Q: What does HSE06 give for Hf1 Mg1 Zn1 (space group I4mm)?
A: The density of states within about 0.2 eV of the Fermi level is 0.508 states/eV per atom, the mean Fermi velocity is 4.863 10⁵ m/s, the shear modulus (Hill average) is 44.21 GPa, the Young's modulus (Hill average) is 110.1 GPa, the elastic constant C11 is 112.5 GPa and the elastic constant C12 is 56.49 GPa.

Task: estimate the LDA result for Cu2 In1 Mg3 (space group P4/mmm) ((001)-plane biaxial strain: -0.75%).
Answer: density of states within about 0.2 eV of the Fermi level 0.299 states/eV per atom

Q: What does HSE06 give for In1 S2 Ta1 (space group P-6m2) (uniaxial strain ε = -1.2% along [0001])?
A: The density of states within about 0.2 eV of the Fermi level is 0.322 states/eV per atom and the mean Fermi velocity is 4.759 10⁵ m/s.

Task: estimate the BEEF-vdW result for In4 N3 P1 (space group P3m1).
Answer: density of states within about 0.2 eV of the Fermi level 0.096 states/eV per atom